Computed values

HSE06 ΔSCF on r2SCAN geometries run on 4H-SiC (P63mc), Ti substituting for Si paired with a Si-on-C antisite, 4H polytype, charge 0, on the C site with 4 Si at 1.89 Å and the Si site with 4 C at 1.88 to 1.89 Å, atom: Si with 3 Si at 2.17 to 2.18 Å and 1 Ti at 2.35 Å, part of the defect (remark: such values missed their lab check; the frozen core may make Si's shifts 10 to 20% too large) finished: core-level Si 2p binding-energy shift (relative to the mean over Si's sites in the perfect crystal) = -3.23 eV
PBEsol with a finer k-mesh on r2SCAN+rVV10 geometries run on ferroelectric o-phase (Pca21) ZrO2 (001) layer between two grounded Ti-terminated TiN (111) contacts, 8 cation planes thick, rock-salt TiN strained to fit the film, abrupt single-domain model, polarization counted from cubic fluorite, with 1/2 O removed and 1/2 F added for each outermost cation at its top interface, polarized away from the top interface (remark: the same calculation in HSE06 missed its lab check; a band edge is near the Fermi level in r2SCAN+rVV10, so carriers may spill into the film; electrons in the film probably pin an interface's barrier) finished: electron barrier (interface that the polarization points away from) = 0.63 eV, electron barrier (interface that the polarization points toward) = 0.25 eV, hole barrier (interface that the polarization points away from) = 3.24 eV, hole barrier (interface that the polarization points toward) = 3.62 eV